Computed values

bare Ru(0001) substrate, ordered monolayer of the carboxylic acid C7H6O2 (R-COOH → RCOO* + ½ H2, R = phenyl), 4.54 × 10¹⁴ molecules/cm², 2 per cell
functional: rev-vdW-DF2
remark: this kind of calculation missed its lab check
monolayer thickness (from the uncoated surface's top atom to the molecules', not counting H): 6.9 Å

gaseous Zn(OAc)2, name: bis(acetato)zinc
functional: binary-encounter-Bethe (BEB) theory on Hartree-Fock orbitals with an ωB97M-V threshold
remark: not checked against measurements
total electron-impact ionization cross section at 12 eV: 0.337 Å²
total electron-impact ionization cross section at 15 eV: 1.30 Å²
total electron-impact ionization cross section at 20 eV: 4.01 Å²
total electron-impact ionization cross section at 30 eV: 9.05 Å²
total electron-impact ionization cross section at 50 eV: 14.1 Å²
total electron-impact ionization cross section at 70 eV: 15.9 Å²

Al(CH3)F2 adsorbed on the Al/Ir termination of IrAl(110)
functional: rev-vdW-DF2
remark: this method missed its lab check
adsorption energy (negative if bound): -2.03 eV
formation energy (against Al(s), CH4(g), HF(g) and H2(g)): -4.09 eV

gaseous CoCl2(py), py: pyridine
functional: PBE0-D3(BJ)
dipole moment: 8.07 D
HOMO energy: -7.46 eV
calculated HOMO-LUMO gap: 5.02 eV
zero-point energy: 246.0 kJ/mol
standard entropy at 298 K: 425 J/(mol K)
harmonic wavenumber of the strongest infrared band: 438 cm-1

a-HfO2 with an OH site density of 6.7 sites/nm², reaction Hf(NMe2)4 → HfC8H24N4(H)* (in which the surface's O-H bond parts, with what it took from the surface in brackets; Hf(NMe2)4 = tetrakis(dimethylamido)hafnium) at a full inhibitor layer of methoxytrimethylsilane (bound by SiMe3(OMe) + H* → SiC3H9* + CH4O; 2.5 per nm²), less one molecule per cell,, lateral cell area: 1.19 nm²
functional: ωB97M-V//r2SCAN+rVV10
remark: not checked against measurements; one patch of a glass that a learned potential made
reaction energy (from the separated reactants to the adsorbed products): -1.53 eV

monoclinic O2Zr, Ru-on-Zr substitution (Ru_Zr), net magnetization 1 μB (q = -3), 0 μB (q = -4), metastable geometry for q = -3
functional: DFT (r2SCAN)
remark: one charge is never the lowest (negative U); a lower electronic state was found; such energies were too low in their lab check
vertical photoionization energy (electron release from charge -4): 1.89 eV

decomposition of surface-bound N2H4 to surface-bound NH2NH and H on Ir(111) with 3.9 coadsorbed NH per nm², simulation cell of 1.03 nm² in the surface plane
functional: optB88-vdW//rev-vdW-DF2
remark: not checked against measurements; the layer has a lower arrangement that the search missed; the search may have missed a lower arrangement of the layer
reaction energy (each species adsorbed separately): 0.17 eV

gas-phase reaction Al(CH3O)Cl2 → Al(CH3O)Cl + Cl
functional: a collision-limit estimate on ωB97M(2)//PBE0-D3(BJ) with Lindemann falloff
remark: not checked against measurements
log10 of an upper bound on the rate constant in s⁻¹ (300 °C, in 100 Pa of N2): -27.3